Computed values

With DD-PBE0 on HSE06 geometries, we obtain for the (As_N–As_N) defect complex in gallium mononitride (charge +1, spin 1/2, about Cs symmetry, nucleus: Ga with 3 N at 1.92 Å and 1 As at 2.34 Å, 2.34 Å from the atom with the most spin, mean of 2 alike) a ⁶⁹Ga quadrupole coupling constant of 27.6 MHz and a Voronoi spin population of the atom of 0.068 electrons.